r2SCAN with HSE06 band edges predicts that substitutional silicon on the boron site (Si_B) in MgB7 (space group Imma, orthorhombic) (Wyckoff site 8h, x = 0, y = 0.14, z = 0.38) (remark: further charges may be stable) has a transition level ε(+1/0) measured from the VBM of 2.15 eV and a transition level ε(+1/0) measured down from the CBM of 0.01 eV.